TiCuAu [P6/mmm, #191] (1:1 superlattice) was studied in DFT (r2SCAN), where its density equals 11.18 g/cm³, its mean distance to the nearest neighbour equals 2.594 Å, its lattice constant a equals 4.509 Å, its lattice constant c equals 5.203 Å, its mean distance from Au to its 11 nearest neighbours equals 2.773 Å and its mean distance from Cu to its 11 nearest neighbours equals 2.767 Å.

Within DFT (r2SCAN), Ni6SnSb [R-3m, #166] (2:2 superlattice) is found to have a density of 9.789 g/cm³, a mean distance to the nearest neighbour of 2.595 Å, a lattice constant a of 5.221 Å, a lattice constant c of 25.55 Å, a mean distance from Sn to its 12 nearest neighbours of 2.613 Å and a mean distance from Sb to its 12 nearest neighbours of 2.606 Å.

Hf2Zr2CN2 [P2, #3] (2:2 superlattice) was studied in DFT (r2SCAN), where its density equals 9.929 g/cm³, its mean distance to the nearest neighbour equals 2.239 Å, its lattice constant a equals 5.643 Å, its lattice constant b equals 6.480 Å, its lattice constant c equals 5.644 Å and its β of the conventional cell equals 110.1 °.

Within DFT (r2SCAN), Zn2SeS [P4/nmm] (4 + 4 superlattice) is found to have a density of 5.720 g/cm³, a mean distance to the nearest neighbour of 2.522 Å, a lattice constant a of 3.676 Å, a lattice constant c of 20.77 Å, a mean distance from Se to its 6 nearest neighbours of 2.638 Å and a mean distance from S to its 6 nearest neighbours of 2.560 Å.

Within DFT-PBEsol, Pt2CoNi2Al3 [R3m, #160] is found to have a density of 10.55 g/cm³, a mean distance to the nearest neighbour of 2.512 Å, a lattice constant a of 4.147 Å, a lattice constant c of 20.53 Å and a mean distance from Pt to its 8 nearest neighbours of 2.550 Å.

Mg4NiPdAl2 [P-6m2] (3 + 3 superlattice) was studied in DFT (r2SCAN), where its density equals 3.789 g/cm³, its mean distance to the nearest neighbour equals 2.659 Å, its lattice constant a equals 4.336 Å, its lattice constant c equals 25.54 Å, its mean distance from Pd to its 11 nearest neighbours equals 2.786 Å and its mean distance from Ni to its 11 nearest neighbours equals 2.753 Å.

TaTiSi2 [Pmc2_1, #26] (2:2 superlattice) was studied in DFT (r2SCAN), where its density equals 7.930 g/cm³, its mean distance to the nearest neighbour equals 2.481 Å, its lattice constant a equals 3.701 Å, its lattice constant b equals 4.990 Å, its lattice constant c equals 6.462 Å and its mean distance from Ti to its 7 nearest neighbours equals 2.623 Å.

Within DFT (r2SCAN), LaPdGaN [P4/nmm, #129] is found to have a density of 7.768 g/cm³, a mean distance to the nearest neighbour of 2.189 Å, a lattice constant a of 3.930 Å, a lattice constant c of 9.110 Å and a mean distance from Pd to its 8 nearest neighbours of 2.634 Å.

Co2Al2SiGe [P4/nmm, #129] (2:2 superlattice) was studied in DFT-PBEsol, where its density equals 5.627 g/cm³, its mean distance to the nearest neighbour equals 2.415 Å, its lattice constant a equals 3.830 Å, its lattice constant c equals 10.96 Å, its mean distance from Ge to its 10 nearest neighbours equals 2.602 Å and its mean distance from Si to its 10 nearest neighbours equals 2.570 Å.

Within DFT (r2SCAN), Ti2Ta2C3 [C2/m, #12] is found to have a density of 9.786 g/cm³, a mean distance to the nearest neighbour of 2.131 Å, a lattice constant a of 10.19 Å, a lattice constant b of 3.116 Å, a lattice constant c of 5.358 Å and a β of the conventional cell of 99.87 °.

LiCuAl2Se2S2 [P-4, #81] (2:2 superlattice) was studied in hybrid DFT (HSE06), where its density equals 3.476 g/cm³, its mean distance to the nearest neighbour equals 2.341 Å, its lattice constant a equals 5.578 Å, its lattice constant c equals 10.64 Å, its mean distance from Se to its 4 nearest neighbours equals 2.430 Å and its mean distance from S to its 4 nearest neighbours equals 2.335 Å.

Within DFT (r2SCAN), ReB [I4_1/amd, #141] is found to have a density of 16.24 g/cm³, a mean distance to the nearest neighbour of 2.018 Å, a lattice constant a of 2.954 Å, a lattice constant c of 18.47 Å and a mean distance from Re to its 7 nearest neighbours of 2.341 Å.

Within hybrid DFT (HSE06), ordered Mg0.5Cd0.5At2 [I-4, #82] (3:3 superlattice) is found to have a density of 5.561 g/cm³, a mean distance to the nearest neighbour of 2.867 Å, a lattice constant a of 6.891 Å, a lattice constant c of 36.86 Å, a mean distance from Mg to its 4 nearest neighbours of 2.844 Å and a mean distance from Cd to its 4 nearest neighbours of 2.905 Å.

Within DFT (r2SCAN), Nb3S [Pm-3n, #223] is found to have a density of 7.995 g/cm³, a mean distance to the nearest neighbour of 2.602 Å, a lattice constant a of 5.054 Å and a mean distance from S to its 12 nearest neighbours of 2.825 Å.

Zr8MnNi [C2/m, #12] (1:1 superlattice) was studied in DFT (r2SCAN), where its density equals 6.858 g/cm³, its mean distance to the nearest neighbour equals 2.758 Å, its lattice constant a equals 11.34 Å, its lattice constant b equals 3.267 Å, its lattice constant c equals 11.03 Å and its β of the conventional cell equals 92.14 °.

ordered Zr0.5Ti0.5Ir3 [Fm-3m, #225] (1:1 superlattice) was studied in DFT (r2SCAN), where its density equals 17.94 g/cm³, its mean distance to the nearest neighbour equals 2.765 Å, its lattice constant a equals 7.821 Å, its mean distance from Ti to its 12 nearest neighbours equals 2.765 Å and its mean distance from Zr to its 12 nearest neighbours equals 2.765 Å.